When a neutral tellurium-on-gallium antisite (Te_Ga) (site 6 of 8) in Ga₈TeSe₅S₂ in P1, No. 1 (32 atoms per supercell, pure elements as reference) is calculated with rVV10 (remark: doubtful), the formation energy is 2.65 eV.
We ran PET-MAD-S 1.6 (machine-learned potential) on Cs4Pb4I9Br3 in Pm and found that its formation enthalpy is -1.42 eV per atom.
When SnPbGe10S2Se10 in Cm is calculated with PET-OMAD-S (machine-learned potential), the Hill shear modulus is 24.99 GPa, the E_VRH is 63.43 GPa, the max. Γ phonon freq. (computed cell) is 228.3 cm^-1, the ΔH_mix relative to SnGe₅SSe₅ (Pm) and PbGe₅SSe₅ (Pm) is 0.432 meV atom⁻¹, the Poisson's ratio from the Hill-averaged bulk and shear moduli is 0.269 and the vL (polycrystal) is 3.679 km/s.
When a (0001) film of calcium (thickness ~13 Å, Sr replacing the outermost Ca atoms) is calculated with HSE, the mean density of states in a window of roughly ±0.2 eV centred on EF is 0.904 states/eV per atom.